Na₂ScTiO₄ (P2/m, no. 10) (at the lattice parameters of Na₂ScCrO₄) was studied in PBEsol+DMFT, where its largest paramagnetic-state d-shell local moment at long times equals 0.881 μB and its highest instantaneous on-site magnetic moment of the d electrons equals 1.336 μB. Ba2CoPtN (P4/mmm) was studied in PBEsol+DMFT, where its largest paramagnetic-state d-shell local moment at long times equals 1.595 μB and its highest instantaneous on-site magnetic moment of the d electrons equals 1.951 μB. Ca₂MgRhO₆ (R-3, no. 148) (biaxially strained by -3.6% in the (0001) plane) was studied in PBEsol+DMFT (remark: not the ground state), where its largest paramagnetic-state d-shell local moment at long times equals 1.180 μB and its highest instantaneous on-site magnetic moment of the d electrons equals 1.876 μB. Within PBEsol+DMFT, MnCo₂Al₅ (I4/mmm, no. 139) is found to have a largest paramagnetic-state d-shell local moment at long times of 1.968 μB and a highest instantaneous on-site magnetic moment of the d electrons of 2.564 μB.